First-principles data

NbCo₆Al₅ in Cmmm, orthorhombic, (0 1 0) slab, 12.2 Å film / vdW-DF2 / net spin moment: 0.02 μB per atom
Au₅Ag₄Ge in P4/mmm, tetragonal, (1 0 1) slab, 11.4 Å film / DFT (r2SCAN) / N(E) within ~0.2 eV of E_F: 0.311 states/eV per atom
Ba2Bi2O2Te3 in C2/m, (010) surface, 4.3 Å film / optPBE-vdW / computed smallest valence-to-conduction band gap at the same k-point: 1.733 eV
Mo₄WAl in C2/m, monoclinic / revTPSS / N(E) within ~0.4 eV of E_F: 0.586 states/eV per atom
Ga₆NP₃As₂ in Pm, monoclinic, Hg dopant on a Ga site (site 5 of 6), 1 in 12 / SevenNet-0 (machine-learned potential) / substitution energy E_sub: 0.79 eV
PdAgZn₂ in Fm3̄m, cubic, (1 1 0) slab, 4.3 Å film / rev-vdW-DF2 (remark: doubtful: it includes the strain energy of another functional's geometry) / surface energy: 1.08 J/m^2
LaIrSbO in P4/nmm, tetragonal, (1 0 0) slab, 8.4 Å film / r2SCAN+D3(BJ)-ATM / surface energy: 1.21 J/m^2
LaPdZn₂Si in Imm2, orthorhombic / DFT (r2SCAN) / mean atomic volume: 18.8 A^3/atom
Ca₂MgSbBi in Cmc2₁, orthorhombic / optB88-vdW / electron band mass: 0.28 mₑ
moncheite (PtTe₂), Cl dopant on a Te site, 1 in 18 / PBEsol+SOC / N(E) within ~0.4 eV of E_F: 0.436 states/eV per atom
Au₂Sn₂Sb in Cmc2₁, orthorhombic, (0 1 0) slab, 12.6 Å film / DFT (PBEsol) / N(E) within ~0.2 eV of E_F: 0.435 states/eV per atom
Hg₅Zn₂Se₇ in P1, triclinic, As dopant on a Se site (site 2 of 4), 1 in 14 / r2SCAN+SOC (remark: doubtful: it includes the strain energy of another functional's geometry) / substitution energy E_sub: 1.36 eV
IrSn in P-3m1, Zn substituting for Sn, 1 in 18 / r2SCAN+rVV10 (remark: doubtful) / substitution energy E_sub: 1.36 eV
Fe₅Pt₄Pd in P2/m, monoclinic / vdW-DF (remark: doubtful: it includes the strain energy of another functional's geometry) / formation energy per atom: -0.16 eV per atom
Ba₅In₂Sn in Fmmm, orthorhombic, neutral Sn-on-In antisite (site 1 of 2), 32-atom cell, from the pure elements / DFT (PBEsol) / defect formation energy: -0.90 eV
FePt₂Ni₈, (100) film, about 12 Å thick (on the ordered crystal's own axes) / DFT (PBEsol) / electron work function: 5.01 eV
SrAg₂Te₂ in P3̄m1, trigonal, (112̄0) slab, 13.9 Å film / DFT (PBEsol) / surface energy: 0.39 J/m^2
ordered PdGe₀.₅Si₀.₅ in P4mm, tetragonal / DFT (PBEsol) / mean atomic volume: 14.7 A^3/atom
ScCuSe₂ in C2/m, monoclinic, (1 1 0) slab, 11.1 Å film / HSE12s / electron affinity (EA): 3.85 eV
Co₅Pt₂ in C2/m, monoclinic, (0 0 1) slab, 11.4 Å film / DFT (r2SCAN) (remark: doubtful: it includes the strain energy of another functional's geometry) / surface energy: 2.03 J/m^2
Fe₆Cr₂MoMn₃ in Immm, orthorhombic / AM05 (remark: doubtful: it includes the strain energy of another functional's geometry) / formation energy per atom: 0.09 eV per atom
BaSr2FeO5 in Immm, (010) surface, 5.8 Å film / hybrid DFT (HSE06) / electron affinity (EA): 4.51 eV
Zr₈Cu₂FeNi in P422, tetragonal / DFT (r2SCAN) / formation energy per atom: -0.11 eV per atom
Ag₃Sb in P6₃/mmc, hexagonal / DFT (r2SCAN) / N(E) within ~0.4 eV of E_F: 0.262 states/eV per atom / Hill-averaged shear modulus G_H: 17.87 GPa / modulus of elasticity (Hill average): 50.17 GPa / stiffness matrix element C11: 104.1 GPa / stiffness matrix element C12: 76.69 GPa / stiffness matrix element C13: 76.36 GPa
La₂InGe₂ in P4/mbm, tetragonal, Hg dopant on an In site, 1 in 6 / hybrid DFT (HSE06) (remark: doubtful: it includes the strain energy of another functional's geometry) / substitution energy E_sub: 0.18 eV
WPt₃ in P6₃/mmc, hexagonal, (0001) slab, 9.2 Å film / hybrid DFT (HSE06) / N(E) within ~0.2 eV of E_F: 0.350 states/eV per atom
HfNb6Mo2 in C2/m, (001) surface, 9.3 Å film / DFT (r2SCAN) / N(E) within ~0.2 eV of E_F: 0.910 states/eV per atom
RbLaSe₂ in R3̄m, rhombohedral / PET-OMat-S+D3(BJ) (machine-learned potential) / formation energy per atom: -1.82 eV per atom
InAuAs₂ in C2/m, monoclinic / DFT (r2SCAN) / N(E) within ~0.4 eV of E_F: 0.225 states/eV per atom
Ba₂ScO₄ in I4/mmm, tetragonal, (0 0 1) slab, 6.6 Å film / DFT (PBEsol) / N(E) within ~0.2 eV of E_F: 1.277 states/eV per atom
ordered InAs₀.₃₇₅Sb₀.₆₂₅ in P1̄, triclinic, Te dopant on a Sb site (site 3 of 3), 10% Te / DFT (PBEsol) / unit-cell edge length a: 4.125 Å / cell parameter along the b axis: 9.322 Å / c lattice constant: 11.15 Å / average of the 6 shortest interatomic distances from the doping site: 3.045 Å / change in average atomic volume: 0.323 %
CrTi₂ZrN₄ in R3m, rhombohedral, O dopant on a N site (next to 3 Cr and 3 Ti), 1 in 16 / hybrid DFT (HSE06) / N(E) within ~0.4 eV of E_F: 0.236 states/eV per atom / spin polarization around the Fermi energy: -11.44 % / net magnetic moment of the simulation cell (spin only): 8.139 μ_B / maximum local spin moment: 2.398 μ_B